DFT results

Ba₃Lu₄O₉ (space group No. 155), biaxial ε∥ = +2%, (0001) plane by r²SCAN (remark: doubtful: two programs disagree under PBEsol) → strain-induced change in total energy 10.35 meV/atom
InSbF₆ (space group No. 12), +1.5% [100]/[010] shear strain by r²SCAN (remark: doubtful: the cells may differ in a second way, such as a distortion that only some of them made, so their differences needn't come from the stated change) → strain-induced change in total energy -0.450 meV/atom
Ca₃ZnO₄ (space group No. 65), -0.8% uniaxial deformation along [001] by optB88-vdW → strain-induced change in total energy 0.426 meV/atom, stress along the uniaxial loading direction (positive for tension) -1.372 GPa
Hf₂NbC₃ (space group No. 164), +1.6% uniaxial deformation along [0001] by MACE-MPA-0 (machine-learned potential) → strain-induced change in total energy 4.411 meV/atom, stress along the uniaxial loading direction (positive for tension) 7.243 GPa